{"formula": "Ga₉Ru₂Ba", "sg": "P6/mmm", "case": "Ru-99 Moessbauer spectrometry", "xc": "DFT (r2SCAN)", "isomer shift against Ru metal (Ru) [mm/s]": -0.30, "quadrupole coupling (Ru) [mm/s]": 0.39, "field gradient Vzz (Ru) [×10²¹ V/m²]": 4.99, "field gradient's asymmetry (Ru)": 0.00}
{"formula": "C₁₂H₁₂Cl₄N₂Pt", "sg": "P-1", "xc": "r2SCAN+rVV10", "mean Bader basin volume (N) [Å³]": 13.0, "mean Bader basin volume (H) [Å³]": 5.2, "mean Bader basin volume (Pt) [Å³]": 20.7, "mean Bader basin volume (C) [Å³]": 10.0, "mean Bader basin volume (Cl) [Å³]": 30.2}